boron adatom on rhodium (110)
functional: r²SCAN+rVV10
remark: this method missed its lab check on barriers; the slab's magnetism may be an artefact
E_d (hopping, easiest direction): 0.453 eV
hopping diffusion barrier E_hop along the next-easiest direction after the easiest: 1.309 eV

a single W adatom on Ag(111) under 3% of biaxial compression
functional: r²SCAN+rVV10
remark: not checked against measurements
E_d (hopping, easiest direction): 0.024 eV

a single Ta adatom on Ni(100)
functional: RPBE
remark: the same calculation in r2SCAN+rVV10 missed its lab check on barriers
E_d (hopping, easiest direction): 1.072 eV
E_a for exchange with a surface atom: 0.869 eV